Calculated properties

Formula  Space group  Theory  Result
Pd4Y3  R-3, No. 148  DFT (r2SCAN)  unscreened Drude plasma energy 2.95 eV; lowest bare plasma energy over all polarisations 2.86 eV; lowest-energy plasmon 10.75 eV; Q_LSP (−ε′/ε″) at 633 nm 0.36; solar absorptance α_s (opaque) 42 %; visible light transmittance of a 10 nm film 38 %
MgYGe  I4/mmm, No. 139  DFT (r2SCAN)  unscreened Drude plasma energy 3.05 eV; lowest bare plasma energy over all polarisations 2.10 eV; lowest-energy plasmon 14.56 eV; solar absorptance α_s (opaque) 53 %; visible light transmittance of a 10 nm film 31 %; hyperbolic window width 0.00 eV
NiFe4Ta  F-43m, No. 216  DFT (r2SCAN)  unscreened Drude plasma energy 3.05 eV; lowest-energy plasmon 16.72 eV; Q_LSP (−ε′/ε″) at 633 nm 0.05; solar absorptance α_s (opaque) 38 %; visible light transmittance of a 10 nm film 18 %; absorptive part ε_2 of the interband dielectric function averaged from 800 to 2500 nm 60
SnAu3Ba  I4mm, No. 107  DFT (r2SCAN)  unscreened Drude plasma energy 3.71 eV; lowest bare plasma energy over all polarisations 3.41 eV; lowest-energy plasmon 9.64 eV; Q_LSP (−ε′/ε″) at 633 nm 0.55; solar absorptance α_s (opaque) 39 %; visible light transmittance of a 10 nm film 29 %
AgRuY4  F-43m, No. 216  DFT (r2SCAN)  unscreened Drude plasma energy 1.29 eV; lowest-energy plasmon 11.71 eV; solar absorptance α_s (opaque) 42 %; visible light transmittance of a 10 nm film 18 %; absorptive part ε_2 of the interband dielectric function averaged from 800 to 2500 nm 35
Zn14AuAg  Amm2, No. 38  DFT (r2SCAN)  unscreened Drude plasma energy 7.21 eV; lowest bare plasma energy over all polarisations 7.08 eV; lowest-energy plasmon 11.38 eV; Q_LSP (−ε′/ε″) at 633 nm 0.93; solar absorptance α_s (opaque) 19 %; visible light transmittance of a 10 nm film 9 %
AlTi2Sb3  P-4m2, No. 115  DFT (r2SCAN)  unscreened Drude plasma energy 3.42 eV; lowest bare plasma energy over all polarisations 1.57 eV; lowest-energy plasmon 17.07 eV; solar absorptance α_s (opaque) 49 %; visible light transmittance of a 10 nm film 20 %; hyperbolic window width 0.00 eV
AuZr6Te2  P-62m, No. 189  DFT (r2SCAN)  unscreened Drude plasma energy 2.51 eV; lowest bare plasma energy over all polarisations 1.15 eV; lowest-energy plasmon 17.04 eV; solar absorptance α_s (opaque) 43 %; visible light transmittance of a 10 nm film 23 %; hyperbolic window width 0.00 eV
La2B3Cl  P-6m2, No. 187  DFT (r2SCAN)  unscreened Drude plasma energy 1.71 eV; lowest-energy plasmon 12.41 eV; solar absorptance α_s (opaque) 57 %; visible light transmittance of a 10 nm film 38 %; hyperbolic window width 0.00 eV; absorptive part ε_2 of the interband dielectric function averaged from 800 to 2500 nm 18
AlPd3Y3  Cmcm, No. 63  DFT (r2SCAN)  unscreened Drude plasma energy 3.16 eV; lowest bare plasma energy over all polarisations 2.00 eV; lowest-energy plasmon 12.21 eV; Q_LSP (−ε′/ε″) at 633 nm 0.73; solar absorptance α_s (opaque) 36 %; visible light transmittance of a 10 nm film 40 %
Pd3BaP2  C2/m, No. 12  DFT (r2SCAN)  unscreened Drude plasma energy 3.30 eV; lowest bare plasma energy over all polarisations 2.07 eV; lowest-energy plasmon 12.58 eV; Q_LSP (−ε′/ε″) at 633 nm 0.42; solar absorptance α_s (opaque) 44 %; visible light transmittance of a 10 nm film 45 %
Sn2Cu4Hf3  P-62m, No. 189  DFT (r2SCAN)  unscreened Drude plasma energy 2.01 eV; lowest bare plasma energy over all polarisations 1.77 eV; lowest-energy plasmon 14.98 eV; solar absorptance α_s (opaque) 47 %; visible light transmittance of a 10 nm film 21 %; hyperbolic window width 0.00 eV
Y2MgIn2  P4/mbm  DFT (r2SCAN)  unscreened Drude plasma energy 3.60 eV; lowest-energy plasmon 12.16 eV; Q_LSP (−ε′/ε″) at 633 nm 0.24; solar absorptance α_s (opaque) 44 %; visible light transmittance of a 10 nm film 36 %; hyperbolic window width 0.00 eV
BiIn2Ag2  P4/mbm, No. 127  DFT (r2SCAN)  unscreened Drude plasma energy 6.46 eV; lowest bare plasma energy over all polarisations 6.01 eV; lowest-energy plasmon 10.33 eV; Q_LSP (−ε′/ε″) at 633 nm 1.1; solar absorptance α_s (opaque) 19 %; visible light transmittance of a 10 nm film 15 %
Ag4Ba3As4  Immm, No. 71  r2SCAN+rVV10  unscreened Drude plasma energy 1.51 eV; lowest bare plasma energy over all polarisations 0.27 eV; lowest-energy plasmon 11.53 eV; solar absorptance α_s (opaque) 61 %; visible light transmittance of a 10 nm film 31 %; hyperbolic window width 0.11 eV
Ga2Pd2Mg7  C2/m, No. 12  DFT (r2SCAN)  unscreened Drude plasma energy 5.31 eV; lowest bare plasma energy over all polarisations 4.80 eV; lowest-energy plasmon 12.53 eV; Q_LSP (−ε′/ε″) at 633 nm 0.64; solar absorptance α_s (opaque) 28 %; visible light transmittance of a 10 nm film 18 %
C15 Ir2Tm  -  DFT (r2SCAN)  unscreened Drude plasma energy 2.75 eV; lowest-energy plasmon 15.70 eV; Q_LSP (−ε′/ε″) at 633 nm 0.10; solar absorptance α_s (opaque) 34 %; visible light transmittance of a 10 nm film 13 %; absorptive part ε_2 of the interband dielectric function averaged from 800 to 2500 nm 61
Ga2PtRh2  P-3m1, No. 164  DFT (r2SCAN)  unscreened Drude plasma energy 6.23 eV; lowest bare plasma energy over all polarisations 5.81 eV; lowest-energy plasmon 19.85 eV; Q_LSP (−ε′/ε″) at 633 nm 0.17; solar absorptance α_s (opaque) 38 %; visible light transmittance of a 10 nm film 26 %
ordered Hf1.5Zr0.5SnC  P3m1, No. 156  DFT (r2SCAN)  unscreened Drude plasma energy 5.00 eV; lowest bare plasma energy over all polarisations 3.37 eV; lowest-energy plasmon 17.34 eV; solar absorptance α_s (opaque) 46 %; visible light transmittance of a 10 nm film 28 %; hyperbolic window width 0.00 eV
ZrNi2Al3  P6/mmm  DFT (r2SCAN)  unscreened Drude plasma energy 4.54 eV; lowest bare plasma energy over all polarisations 4.40 eV; lowest-energy plasmon 16.88 eV; solar absorptance α_s (opaque) 46 %; visible light transmittance of a 10 nm film 26 %; hyperbolic window width 0.00 eV
Sn2Sr2As2P  C2/m, No. 12  r2SCAN+rVV10  unscreened Drude plasma energy 2.72 eV; lowest bare plasma energy over all polarisations 1.50 eV; lowest-energy plasmon 0.85 eV; interband threshold energy E_ib 0.37 eV; width of the transparent region above the plasmon frequency 0.04 eV; solar absorptance α_s (opaque) 63 %
Ga4InPd3La2  P-4m2, No. 115  DFT (r2SCAN)  unscreened Drude plasma energy 4.13 eV; lowest bare plasma energy over all polarisations 2.66 eV; lowest-energy plasmon 12.77 eV; Q_LSP (−ε′/ε″) at 633 nm 0.29; solar absorptance α_s (opaque) 39 %; visible light transmittance of a 10 nm film 31 %
GaPdSm  Pnma, No. 62  DFT (r2SCAN)  unscreened Drude plasma energy 3.46 eV; lowest bare plasma energy over all polarisations 2.86 eV; lowest-energy plasmon 13.25 eV; Q_LSP (−ε′/ε″) at 633 nm 0.33; solar absorptance α_s (opaque) 39 %; visible light transmittance of a 10 nm film 35 %
Nb4CoAs  P4/mcc  DFT (r2SCAN)  unscreened Drude plasma energy 1.99 eV; lowest bare plasma energy over all polarisations 1.90 eV; lowest-energy plasmon 19.67 eV; solar absorptance α_s (opaque) 40 %; visible light transmittance of a 10 nm film 14 %; hyperbolic window width 0.00 eV
Nb6RuPt  Pm-3  DFT (r2SCAN)  unscreened Drude plasma energy 3.79 eV; lowest-energy plasmon 22.00 eV; Q_LSP (−ε′/ε″) at 633 nm 0.23; solar absorptance α_s (opaque) 32 %; visible light transmittance of a 10 nm film 11 %; absorptive part ε_2 of the interband dielectric function averaged from 800 to 2500 nm 69
Ti2NbAl3  Cmmm  DFT (r2SCAN)  unscreened Drude plasma energy 4.83 eV; lowest bare plasma energy over all polarisations 4.57 eV; lowest-energy plasmon 16.33 eV; solar absorptance α_s (opaque) 42 %; visible light transmittance of a 10 nm film 26 %; hyperbolic window width 0.00 eV
IrRu2Sc3  P4/mmm, No. 123  DFT (r2SCAN)  unscreened Drude plasma energy 6.56 eV; lowest-energy plasmon 11.49 eV; solar absorptance α_s (opaque) 40 %; visible light transmittance of a 10 nm film 37 %; hyperbolic window width 0.00 eV; absorptive part ε_2 of the interband dielectric function averaged from 800 to 2500 nm 20
ZrHf2N2  R-3m, No. 166  DFT (r2SCAN)  unscreened Drude plasma energy 3.49 eV; lowest bare plasma energy over all polarisations 3.05 eV; lowest-energy plasmon 9.72 eV; Q_LSP (−ε′/ε″) at 633 nm 0.24; solar absorptance α_s (opaque) 43 %; visible light transmittance of a 10 nm film 31 %
ScZrPdZn  P4mm  DFT (r2SCAN)  unscreened Drude plasma energy 3.29 eV; lowest bare plasma energy over all polarisations 2.83 eV; lowest-energy plasmon 12.98 eV; Q_LSP (−ε′/ε″) at 633 nm 0.30; solar absorptance α_s (opaque) 42 %; visible light transmittance of a 10 nm film 32 %
ordered ZrSiTe0.5S0.5  P4mm, No. 99  DFT (r2SCAN)  unscreened Drude plasma energy 2.36 eV; lowest bare plasma energy over all polarisations 0.54 eV; lowest-energy plasmon 18.67 eV; solar absorptance α_s (opaque) 54 %; visible light transmittance of a 10 nm film 34 %; hyperbolic window width 0.00 eV
HfCoGa5  P4/mmm  DFT (r2SCAN)  unscreened Drude plasma energy 5.30 eV; lowest bare plasma energy over all polarisations 3.29 eV; lowest-energy plasmon 15.47 eV; solar absorptance α_s (opaque) 42 %; visible light transmittance of a 10 nm film 24 %; hyperbolic window width 0.00 eV
Y2Se  Cmcm, No. 63  r2SCAN+rVV10  unscreened Drude plasma energy 2.61 eV; lowest bare plasma energy over all polarisations 2.16 eV; lowest-energy plasmon 13.18 eV; solar absorptance α_s (opaque) 59 %; visible light transmittance of a 10 nm film 42 %; hyperbolic window width 0.00 eV